Computed values

Formula	Case	Theory	Remark	Initial-state O 1s core-level shift (CLS) from the mean O binding energy in the defect-free film [eV]	Change in the atom's initial-state O 1s binding energy on introducing the defect [eV]
amorphous InGaZnO4	O atom (bonded to 2 In, 1 Ga and 1 Zn; 3.88 Å from the defect) at an O vacancy holding one H (charge -1; as H on metal; the missing O was bonded to 1 In, 1 Ga and 1 Zn; nearest metals In at 1.6 Å, Ga at 1.7 Å, Zn at 2.5 Å, Zn at 2.7 Å and Ga at 3.7 Å)	r²SCAN	not checked against measurements; a learned potential made the glass; metals trap two of the electrons, and in HSE06 such forms are almost never as stable as charge +1; without the cell's charged background, about 0.2 eV higher per unit of positive charge; with the core hole its sign may differ	-0.10	-0.32